| Crystal | Symmetry | System | Method | Remark | Result |
|---|---|---|---|---|---|
| RuMn2Nb3 | P4/mmm | - | HSE12 | - | electronic DOS in a window of about ±0.4 eV centered on the Fermi energy 0.340 states/eV per atom |
| Sc2As | P4/nmm | - | MS-B86bl | - | electronic DOS in a window of about ±0.4 eV centered on the Fermi energy 0.727 states/eV per atom |
| Au8Ni4Ca | C2/m | gallium incorporated on the gold sublattice (14-fold site), 1-in-16 replacement | HSE06 | - | electronic DOS in a window of about ±0.4 eV centered on the Fermi energy 0.394 states/eV per atom |
| Ti4CO5 | P-1 | - | GFN1-xTB (tight binding) | - | electronic DOS in a window of about ±0.4 eV centered on the Fermi energy 1.385 states/eV per atom |
| C15 Laves phase V2Ta | - | scandium incorporated on the tantalum sublattice, x_Sc = 25% | r²SCAN | - | electronic DOS in a window of about ±0.4 eV centered on the Fermi energy 1.526 states/eV per atom |
| In2Cu9Ti | C2/m | neutral antisite copper on the indium sublattice, 36 atoms per supercell | r2SCAN+rVV10 | - | electronic DOS in a window of about ±0.4 eV centered on the Fermi energy 0.506 states/eV per atom |
| TiPdGe | P31m | Nb substituting for Ti, 1 in 9 | BEEF-vdW | - | electronic DOS in a window of about ±0.4 eV centered on the Fermi energy 0.646 states/eV per atom |
| Sc3Ni4Ge2Si2 | Immm | - | PBEsol | - | electronic DOS in a window of about ±0.4 eV centered on the Fermi energy 0.521 states/eV per atom; polycrystalline shear modulus in the Voigt-Reuss-Hill approximation 93.76 GPa; Hill Young's modulus EH 232.1 GPa; Poisson's ratio (Voigt–Reuss–Hill average) 0.238 |
| Al2Co2Ge | P-3m1 | neutral native cobalt interstitial, 30 atoms per supercell | HSE12s | - | electronic DOS in a window of about ±0.4 eV centered on the Fermi energy 0.289 states/eV per atom |
| VCo | Pm-3m | - | LDA | - | electronic DOS in a window of about ±0.4 eV centered on the Fermi energy 1.546 states/eV per atom; spin polarization near the Fermi level 24.56 %; largest local spin magnetic moment μ_spin 1.114 Bohr magnetons |
| Zr2Pt3PdSi4 | P-4m2 | - | r2SCAN+rVV10 | - | electronic DOS in a window of about ±0.4 eV centered on the Fermi energy 0.354 states/eV per atom |
| Fe7Hf2 | C2/m | neutral oxygen interstitial, 36 atoms per supercell | vdW-DF-cx | - | electronic DOS in a window of about ±0.4 eV centered on the Fermi energy 0.945 states/eV per atom; spin polarization near the Fermi level -23.16 %; total spin magnetic moment of the cell 55.81 Bohr magnetons; largest local spin magnetic moment μ_spin 2.300 Bohr magnetons |
| CuAl2-type Ta2Ni | I4/mcm | Ge substituting for Ni, 25% Ge | WC | - | electronic DOS in a window of about ±0.4 eV centered on the Fermi energy 0.830 states/eV per atom |
| MoW3Se4Te4 | Pm | bromine incorporated on the tellurium sublattice (site 3 of 4), x_Br = 25% | optB88-vdW | - | electronic DOS in a window of about ±0.4 eV centered on the Fermi energy 0.283 states/eV per atom |
| Ru2CoNiAl4 | P4/mmm | neutral Co vacancy, 32-atom cell | OFR2 | doubtful: the average over energy may be far from the value at the Fermi level itself, and can even change the other way | electronic DOS in a window of about ±0.4 eV centered on the Fermi energy 0.330 states/eV per atom |
| famatinite Cu3SbS4 | - | zirconium incorporated on the antimony sublattice, 1-in-4 replacement | HSE06 | - | electronic DOS in a window of about ±0.4 eV centered on the Fermi energy 0.283 states/eV per atom |